Simulation summary

Q: What does rev-vdW-DF2 give for Si/Ti-terminated C54-TiSi2(131) with one Si atom 4.6 Å below the surface replaced by B (indices refer to a cell with a < b < c) (remark: this method missed its lab check on pure metals)?
A: The substitutional incorporation energy (B source: gaseous BH3 minus 3/2 H2, Si sink: crystalline Si) is 0.59 eV.

Q: What does BEEF-vdW on rescaled rev-vdW-DF2 geometries give for substitutional Br at the Al site 2.1 Å below the Al/Ni-terminated NiAl(110) surface (remark: the same calculation in rev-vdW-DF2 missed its lab check on pure metals)?
A: The substitutional formation energy E_f (μ_Br from gaseous HBr minus 1/2 H2, μ_Al from bulk solid Al) is 4.43 eV and the energy of segregation from the corresponding site 4.2 Å deep to this site (negative if favorable) is -0.09 eV.

Q: What does r²SCAN+rVV10 on rescaled rev-vdW-DF2 geometries give for Co in place of one Ir atom 2.2 Å below the Ir(111) surface (remark: the same calculation in rev-vdW-DF2 missed its lab check on pure metals; its moment differs between functionals, so its structure may too)?
A: The substitutional formation energy referenced to ferromagnetic solid Co and to solid Ir is -0.18 eV and the energy of segregation from the corresponding site 4.4 Å deep to this site (negative if favorable) is -0.39 eV.

Task: estimate the r²SCAN+rVV10 on rescaled rev-vdW-DF2 geometries result for Sn substituting for one Ru atom 0.8 Å beneath the stepped Ru(10-15) surface (remark: the same calculation in rev-vdW-DF2 missed its lab check on pure metals).
Answer: substitution energy E_sub (Sn from solid α-Sn, Ru to solid Ru) -1.59 eV and energy of segregation from the corresponding site 3.9 Å deep to this site (negative if favorable) -2.15 eV

Q: What does r²SCAN+rVV10 on rescaled rev-vdW-DF2 geometries give for the (110) face of niobium with one tin atom incorporated substitutionally in its first atomic layer (remark: the same calculation in rev-vdW-DF2 missed its lab check on pure metals)?
A: The substitution energy E_sub (Sn from solid α-Sn, Nb to solid Nb) is -1.87 eV and the energy of segregation from the corresponding site 4.6 Å deep to this site (negative if favorable) is -0.92 eV.

Q: What does BEEF-vdW on rescaled rev-vdW-DF2 geometries give for W_Si in NiSi(111) (Ni/Si-terminated, site depth 0.3 Å) (b < a < c setting, W relaxes off-site) (remark: the same calculation in rev-vdW-DF2 missed its lab check on pure metals)?
A: The substitution energy of W for Si relative to bulk W and bulk Si is 2.52 eV and the energy of segregation from the corresponding site 4.9 Å deep to this site (negative if favorable) is -0.32 eV.

Q: What does rev-vdW-DF2 give for Zr in place of one Mo atom 5.0 Å below the Si-terminated tetragonal MoSi2(112) surface (remark: this method missed its lab check on pure metals)?
A: The substitution energy of Zr for Mo relative to bulk Zr and bulk Mo is 1.05 eV.

Q: What does RPBE on rescaled rev-vdW-DF2 geometries give for Cl in place of one Pd atom 3.9 Å below the Pd(100) surface (remark: the same calculation in rev-vdW-DF2 missed its lab check on pure metals)?
A: The substitutional formation energy E_f (μ_Cl from gaseous HCl minus 1/2 H2, μ_Pd from bulk solid Pd) is 2.48 eV.

Q: What does r²SCAN+rVV10 on rescaled rev-vdW-DF2 geometries give for boron incorporated at one Si lattice site 1.5 Å beneath the CoSi2(111) surface (Si-terminated) (remark: the same calculation in rev-vdW-DF2 missed its lab check on pure metals; the thin clean slab is slightly more stable with its upper planes slid)?
A: The substitutional incorporation energy (B source: gaseous BH3 minus 3/2 H2, Si sink: crystalline Si) is 0.47 eV.

Q: What does rev-vdW-DF2 give for Ru in place of one Al atom in the top plane of the Al-terminated RuAl(100) surface (remark: this method missed its lab check on pure metals; magnetic, but relaxed without spin)?
A: The substitution energy of Ru for Al relative to bulk Ru and bulk Al is 2.78 eV.

Q: What does BEEF-vdW on rescaled rev-vdW-DF2 geometries give for magnesium incorporated at one Si lattice site 1.9 Å beneath the NbSi2(10-12) surface (Si-terminated) (remark: the same calculation in rev-vdW-DF2 missed its lab check on pure metals)?
A: The substitution energy of Mg for Si relative to bulk Mg and bulk Si is 2.00 eV and the energy of segregation from the corresponding site 4.1 Å deep to this site (negative if favorable) is 0.35 eV.

Q: What does rev-vdW-DF2 give for the Mo_Cu defect 2.5 Å below the Cu(110) surface (remark: this method missed its lab check on pure metals)?
A: The substitution energy of Mo for Cu relative to bulk Mo and bulk Cu is 1.74 eV and the energy of segregation from the corresponding site 3.7 Å deep to this site (negative if favorable) is 0.01 eV.

Task: estimate the RPBE on rescaled rev-vdW-DF2 geometries result for W in place of one Rh atom in the top plane of the stepped Rh(211) surface (remark: the same calculation in rev-vdW-DF2 missed its lab check on pure metals).
Answer: substitution energy of W for Rh relative to bulk W and bulk Rh 0.06 eV and energy of segregation from the corresponding site 4.5 Å deep to this site (negative if favorable) 0.94 eV

Q: What does RPBE on rescaled rev-vdW-DF2 geometries give for substitutional Zn at the Ir site 0.6 Å below the Si-terminated IrSi(011) surface (unit cell with b < a < c) (remark: the same calculation in rev-vdW-DF2 missed its lab check on pure metals)?
A: The substitution energy of Zn for Ir relative to bulk Zn and bulk Ir is 0.80 eV.

Task: estimate the r²SCAN+rVV10 on rescaled rev-vdW-DF2 geometries result for Zr in place of one Sc atom 4.9 Å below the Al/Sc-terminated Al3Sc(111) surface (remark: the same calculation in rev-vdW-DF2 missed its lab check on pure metals).
Answer: substitution energy of Zr for Sc relative to bulk Zr and bulk Sc -0.25 eV

Q: What does BEEF-vdW on rescaled rev-vdW-DF2 geometries give for substitutional N at the Si site 5.4 Å below the Sc-terminated ScSi(010) surface (axes c < a < b, N relaxes off the site) (remark: the same calculation in rev-vdW-DF2 missed its lab check on pure metals)?
A: The substitutional incorporation energy (N source: gaseous NH3 minus 3/2 H2, Si sink: crystalline Si) is 1.78 eV.